Simulation summary

Compound	System	Theory	Remark	Result
AlN	H in an interstitial position paired with an Al-site vacancy, charge -2, atom: Al with 4 N at 1.79 to 1.91 Å, 3.1 Å from the defect	r2SCAN	-	ground-state q_Bader(Al) 2.40 e; defect-induced change in the Bader charge on aluminum 0.00 e
the reaction RuH2(PF3)4(g) + 4 O3(g) → Ru(s) + 4 POF3(g) + H2(g) + 4 O2(g)	-	r2SCAN+rVV10//rev-vdW-DF2	this method missed its lab check, putting depositions too far uphill	electronic energy change of the reaction, ΔE -16.54 eV; thermodynamic driving force as ΔG of reaction at 200 °C, each gas at 1 bar -19.06 eV; thermodynamic driving force as ΔG of reaction at 300 °C, each gas at 1 bar -19.58 eV; thermodynamic driving force as ΔG of reaction at 400 °C, each gas at 1 bar -20.08 eV
gaseous tetramethylgermane (GeMe4)	C atom (bonded to 3 H and Ge; one of 4 alike), isolated molecule	r2SCAN+rVV10	-	d_C-H 1.09 Å; d_C-Ge 1.95 Å
amorphous InGaZnO4 of low density (5.53 g/cm³)	O atom (bonded to 3 In and 1 Zn; 3.24 Å from the defect) at interstitial H (charge +1; as a hydroxyl; nearest metals Zn at 2.4 Å, Zn at 2.5 Å, Zn at 2.7 Å, In at 3.1 Å and Ga at 3.4 Å)	HSE06 on r2SCAN geometries	such values missed their lab check; a learned potential made the glass; includes a lasting rearrangement of the glass	¹⁷O quadrupolar coupling constant C_Q -3.24 MHz